DFT results

## Hf in P6_3/mmc, hexagonal, point defect Si_Hf
optB86b-vdW on r²SCAN geometries results
remark: not checked against measurements
heat of solution of Si from bulk silicon: -0.67 eV

## hydroxylated anatase TiO2(001) slab with 4.7 terminally bound OH per nm² of surface, surface Ti atom (bonded to 4 O, and to O of the adsorbate; 1.6 Å below the adsorbate-free surface's top heavy atom) beside intact adsorbed butanal, 0.78 nm⁻² coverage
HSE06 ΔSCF on r²SCAN+rVV10 geometries results
remark: the real surface's full reconstruction is left out; its calibration, in a metal, may not carry over; at best metastable, as a reacted form is lower; a bond of the surface opens; less sure for a transition metal in a compound
BE(Ti 2p3/2) relative to E_vac of the surface prior to adsorption (single-line experimental calibration): 463.41 eV

## otherwise clean AlAs(110) surface, reaction AsH2* + H* → AsH* + H2(g) (elimination from an adsorbed fragment; the group's H leaves with the other site's H, and its As atom bonds to that site) at two bonded surface atoms (Al-AsH2 and As-H), surface cell area 1.36 nm²
r²SCAN+rVV10 results
remark: not checked against measurements
overall reaction energy, products separated: 0.49 eV

## Ta2Si in I4/mcm, tetragonal, free-standing wire, 0.98 nm across and running along [001],, 24 atoms per unit cell, composition Ta16Si8
RPBE on rescaled r²SCAN geometries results
remark: this method missed its lab check on elements' work functions; partly reconstructed from the ideal cut
work function: 3.75 eV

## Si–N bond-breaking reaction between H3PO4 and SiF2-NH in the Si3N4 model ring SiF2NH(SiH2NH) under aqueous conditions, plus 3 explicit H2O, etchant conc. 1 M, proceeding associatively on a path other than the lowest found
r²SCAN-D4/SMD//B3LYP-D4 results
remark: this method missed its lab check; ωB97M-V's Si-N barriers are far below those from measured etch rates
Gibbs energy of activation at 25 °C taken as the largest increase from the reactants or any preceding minimum: 26.8 kJ mol⁻¹

## β-Si3N4(0001) with 6.0 NH2 and 6.0 NH per nm², reaction N-H* + AlH3(NMe3) → N-AlH2(NMe3)* + H2 (first ligand exchange), 1.50 nm² cell
transition-state theory on r²SCAN+rVV10 results
remark: this method missed its lab check on barriers
log10 of the rate constant (s⁻¹) for reaction from the adsorbed state at 100 °C: -0.5
log10 of the rate constant (s⁻¹) for reaction from the adsorbed state at 200 °C: 2.3
log10 of the rate constant (s⁻¹) for reaction from the adsorbed state at 300 °C: 4.1
log10 of the rate constant (s⁻¹) for reaction from the adsorbed state at 400 °C: 5.4

## amorphous In2O3, one He atom, at one cell's lowest site, centred 2.16 Å from the nearest atom of the undisturbed glass, closest contact He to O 2.27 Å
PBE0-D3(BJ) on r²SCAN+rVV10 geometries results
remark: not checked against measurements; a learned potential made the glass
incorporation energy E_inc (free-gas reference, negative means bound): 0.44 eV

## SiO2 on pseudomorphic Si0.75Ge0.25(001) with the in-plane lattice constant of Si, Si dangling bond (backed by two Si and one Ge, a model of the Pb1 centre) near the interface, 1.0 Å into the Si0.75Ge0.25 from interface 1, total charge 0, reaction: Si-H + NH3 → Si-NH2 + H2
HISS results
remark: one path at one site in one model; the bonds that change differ from those named; an end point may not be fully relaxed; not checked against measurements
TS energy vs. isolated neutral passivated site + NH3(g): 2.00 eV
energy of the final state with respect to the neutral passivated site alone and a free NH3 molecule: 0.17 eV

## hexagonal GaN, Mn_Ga–F_i pair, charge -1, spin 2, about Cs symmetry, nucleus: N with 1 Mn at 1.95 Å and 3 Ga at 1.95 to 1.96 Å, 1.95 Å from the atom with the most spin
DD-PBE0 on HSE06 geometries results
¹⁴N Fermi contact hyperfine constant: -3.05 MHz
¹⁴N anisotropic hyperfine constant b (A∥ = a + 2b): -0.69 MHz
¹⁴N quadrupole coupling constant e²qQ/h: -0.35 MHz
N↑ − N↓ in the atom's Voronoi cell: -0.004 electrons

## hydroxylated monoclinic ZrO2(-111), with 4.5 bridging OH per nm², C atom (in C6H16HfN2; bonded to 3 H and N; one of 2 alike) of the adsorbed product of the step O-H* + O-Hf(NEtMe)3* → (O)2Hf(NEtMe)2* + HNEtMe (earlier: Hf(NEtMe)4 binds at O-H and loses NEtMe as HNEtMe), coverage 0.75 per nm²
HSE06 ΔSCF on r²SCAN+rVV10 geometries results
remark: its lab check passed, but had no case like this; the product may have lower forms
BE(C 1s) relative to E_vac of the surface prior to adsorption (single-line experimental calibration): 289.99 eV

## monoclinic HfO2 in P2_1/c, monoclinic, C_O–Sn_Hf pair, 3-fold Hf-coordinated O site, mean distance 2.08 Å, total magnetic moment 2 μB for q = 0 and 1 μB for q = -1, metastable configuration for q = -1
HISS results
remark: one charge is never the lowest (negative U); the spin is unsure; this method missed its lab check
acceptor ionization energy (0/-): 3.84 eV
charge-state transition level (0/-) under the CBM: 2.73 eV

## second transition state in the aqueous oxidation of the Si-Si bond of SiH-Si at a corner of a ten-atom cage cut from silicon and capped with H, as on a (111) face (a cluster model of silicon) by peracetic acid with HF, 3 further explicit waters, etchant at 1 mol/L, its parts already together, multistep oxidation; at this point: Si-O forms, Si-Si breaks, O-O breaks and H transfer
B3LYP-D4/C-PCM results
Si-Si bond distance (bond to the leaving group): 2.414 Å
unsigned wavenumber of the imaginary mode: 402 cm⁻¹